{"formula": "PdFe2", "sg": "Fd-3m, No. 227", "xc": "r2SCAN meta-GGA", "theoretical density [g/cm3]": 9.27, "energy relative to competing phases [meV/atom]": 65, "crystal binding energy relative to isolated atoms [eV per atom]": 4.49, "DOS at E_F [per eV per atom]": 0.48}
{"formula": "RhZr4Si", "sg": "Cmmm, No. 65", "xc": "r2SCAN meta-GGA", "theoretical density [g/cm3]": 7.01, "energy relative to competing phases [meV/atom]": 18, "crystal binding energy relative to isolated atoms [eV per atom]": 6.17, "DOS at E_F [per eV per atom]": 0.82}
{"formula": "CdBaF4", "sg": "Cmc21, No. 36", "xc": "r2SCAN+rVV10", "theoretical density [g/cm3]": 5.45, "energy relative to competing phases [meV/atom]": 40, "crystal binding energy relative to isolated atoms [eV per atom]": 4.52}
{"formula": "SnCu2Te3", "sg": "Imm2, No. 44", "xc": "r2SCAN meta-GGA", "theoretical density [g/cm3]": 6.06, "energy relative to competing phases [meV/atom]": 14, "crystal binding energy relative to isolated atoms [eV per atom]": 3.15, "DOS at E_F [per eV per atom]": 0.07, "experiment": "SnCu2Te3 (cubic, F-43m): density 6.28 g/cm³ (calculated from X-ray cell)"}
{"formula": "AlInMgSe4", "sg": "I-4, No. 82", "xc": "r2SCAN+rVV10", "theoretical density [g/cm3]": 4.25, "energy relative to competing phases [meV/atom]": 4, "crystal binding energy relative to isolated atoms [eV per atom]": 3.75}
{"formula": "RuSc3C4", "sg": "Immm, No. 71", "xc": "r2SCAN meta-GGA", "theoretical density [g/cm3]": 5.12, "energy relative to competing phases [meV/atom]": -93, "crystal binding energy relative to isolated atoms [eV per atom]": 6.69, "DOS at E_F [per eV per atom]": 0.32}
{"formula": "Ru3Ti5", "sg": "P4/mmm, No. 123", "xc": "r2SCAN meta-GGA", "theoretical density [g/cm3]": 7.48, "energy relative to competing phases [meV/atom]": 28, "crystal binding energy relative to isolated atoms [eV per atom]": 5.91, "DOS at E_F [per eV per atom]": 0.75}
{"formula": "Hf3GeO8", "sg": "P-43m", "xc": "r2SCAN meta-GGA", "theoretical density [g/cm3]": 9.57, "energy relative to competing phases [meV/atom]": 13, "crystal binding energy relative to isolated atoms [eV per atom]": 7.11}
{"formula": "SrYAgS3", "sg": "Cmcm", "xc": "r2SCAN+rVV10", "theoretical density [g/cm3]": 4.64, "energy relative to competing phases [meV/atom]": 24, "crystal binding energy relative to isolated atoms [eV per atom]": 4.98}
{"formula": "Ga2CaI6", "sg": "R3, No. 146", "xc": "r2SCAN+rVV10", "theoretical density [g/cm3]": 4.37, "energy relative to competing phases [meV/atom]": -17, "crystal binding energy relative to isolated atoms [eV per atom]": 2.85}
{"formula": "Ni3La7", "sg": "P63mc, No. 186", "xc": "r2SCAN meta-GGA", "theoretical density [g/cm3]": 6.71, "energy relative to competing phases [meV/atom]": -7, "crystal binding energy relative to isolated atoms [eV per atom]": 4.35, "DOS at E_F [per eV per atom]": 0.95}
{"formula": "CdIn4As4Se", "sg": "R3m", "xc": "r2SCAN+rVV10", "theoretical density [g/cm3]": 5.60, "energy relative to competing phases [meV/atom]": 8, "crystal binding energy relative to isolated atoms [eV per atom]": 3.11}
{"formula": "Nb2Se3", "sg": "P21/m, No. 11", "xc": "r2SCAN meta-GGA", "theoretical density [g/cm3]": 6.80, "energy relative to competing phases [meV/atom]": 38, "crystal binding energy relative to isolated atoms [eV per atom]": 5.09, "DOS at E_F [per eV per atom]": 0.40, "experiment": "density 7.012 g/cm³ (Mo2S3 type, X-ray density, X-ray diffraction)"}
{"formula": "Al4PdSi", "sg": "R-3m, No. 166", "xc": "r2SCAN meta-GGA", "theoretical density [g/cm3]": 3.84, "energy relative to competing phases [meV/atom]": 28, "crystal binding energy relative to isolated atoms [eV per atom]": 4.16, "DOS at E_F [per eV per atom]": 0.30}
{"formula": "alpha-Zn2V2O7", "sg": "C2/c", "xc": "r2SCAN+rVV10", "theoretical density [g/cm3]": 4.05, "energy relative to competing phases [meV/atom]": 1, "crystal binding energy relative to isolated atoms [eV per atom]": 5.28}
{"formula": "TbCd3", "sg": "P63/mmc", "xc": "r2SCAN meta-GGA", "theoretical density [g/cm3]": 8.89, "energy relative to competing phases [meV/atom]": -23, "DOS at E_F [per eV per atom]": 0.46}
{"formula": "InSc2O", "sg": "Cmcm, No. 63", "xc": "r2SCAN meta-GGA", "theoretical density [g/cm3]": 5.24, "energy relative to competing phases [meV/atom]": 31, "crystal binding energy relative to isolated atoms [eV per atom]": 5.21, "DOS at E_F [per eV per atom]": 0.41}
{"formula": "SnPtSe", "sg": "P213, No. 198", "xc": "r2SCAN meta-GGA", "theoretical density [g/cm3]": 10.34, "energy relative to competing phases [meV/atom]": 7, "crystal binding energy relative to isolated atoms [eV per atom]": 4.46}
{"formula": "BaP2", "sg": "P21/c, No. 14", "xc": "r2SCAN+rVV10", "theoretical density [g/cm3]": 4.14, "energy relative to competing phases [meV/atom]": -5, "crystal binding energy relative to isolated atoms [eV per atom]": 4.12}
{"formula": "Ni4Fe5", "sg": "I4/mmm, No. 139", "xc": "r2SCAN meta-GGA", "theoretical density [g/cm3]": 8.43, "energy relative to competing phases [meV/atom]": 9, "crystal binding energy relative to isolated atoms [eV per atom]": 4.75, "DOS at E_F [per eV per atom]": 0.64}
{"formula": "bismuth disulfide (BiS2)", "sg": "C2/m, No. 12", "xc": "r2SCAN+rVV10", "theoretical density [g/cm3]": 6.29, "energy relative to competing phases [meV/atom]": 10, "crystal binding energy relative to isolated atoms [eV per atom]": 3.24}
{"formula": "NaGe3SbTe5", "sg": "Cm, No. 8", "xc": "r2SCAN+rVV10", "theoretical density [g/cm3]": 5.80, "energy relative to competing phases [meV/atom]": 34, "crystal binding energy relative to isolated atoms [eV per atom]": 3.09}
{"formula": "SnIn2Y", "sg": "P4/mmm, No. 123", "xc": "r2SCAN+rVV10", "theoretical density [g/cm3]": 7.36, "energy relative to competing phases [meV/atom]": 9, "crystal binding energy relative to isolated atoms [eV per atom]": 3.81, "DOS at E_F [per eV per atom]": 0.45}
{"formula": "ScNdSe3", "sg": "Pnma, No. 62", "xc": "r2SCAN+rVV10", "theoretical density [g/cm3]": 5.81, "energy relative to competing phases [meV/atom]": 179}
{"formula": "Zr3Ca2O8", "sg": "C2/m, No. 12", "xc": "r2SCAN meta-GGA", "theoretical density [g/cm3]": 4.30, "energy relative to competing phases [meV/atom]": 59, "crystal binding energy relative to isolated atoms [eV per atom]": 6.94}
{"formula": "Sb2SeCl", "sg": "R-3m, No. 166", "xc": "r2SCAN+rVV10", "theoretical density [g/cm3]": 4.96, "energy relative to competing phases [meV/atom]": 59, "crystal binding energy relative to isolated atoms [eV per atom]": 2.84, "DOS at E_F [per eV per atom]": 0.04}
{"formula": "ZnCdMg2O4", "sg": "I-42m, No. 121", "xc": "r2SCAN meta-GGA", "theoretical density [g/cm3]": 4.71, "energy relative to competing phases [meV/atom]": 99, "crystal binding energy relative to isolated atoms [eV per atom]": 4.28}
{"formula": "melilite-type strontium zinc silicate", "xc": "r2SCAN meta-GGA", "theoretical density [g/cm3]": 4.10, "energy relative to competing phases [meV/atom]": -22, "crystal binding energy relative to isolated atoms [eV per atom]": 5.86}
{"formula": "PdIr2Sc4", "sg": "I4/mmm, No. 139", "xc": "r2SCAN meta-GGA", "theoretical density [g/cm3]": 8.58, "energy relative to competing phases [meV/atom]": 74, "crystal binding energy relative to isolated atoms [eV per atom]": 5.82, "DOS at E_F [per eV per atom]": 0.56}
{"formula": "Al4Zr2C5", "sg": "R-3m, No. 166", "xc": "r2SCAN meta-GGA", "theoretical density [g/cm3]": 4.41, "energy relative to competing phases [meV/atom]": 29, "crystal binding energy relative to isolated atoms [eV per atom]": 6.31, "DOS at E_F [per eV per atom]": 0.17}
{"formula": "Sc6SbSe4", "sg": "Cmcm, No. 63", "xc": "r2SCAN+rVV10", "theoretical density [g/cm3]": 5.04, "energy relative to competing phases [meV/atom]": 44, "crystal binding energy relative to isolated atoms [eV per atom]": 5.10, "DOS at E_F [per eV per atom]": 0.69}
{"formula": "AlGa3La3", "sg": "Imm2, No. 44", "xc": "r2SCAN+rVV10", "theoretical density [g/cm3]": 5.89, "energy relative to competing phases [meV/atom]": 7, "crystal binding energy relative to isolated atoms [eV per atom]": 4.33, "DOS at E_F [per eV per atom]": 0.52}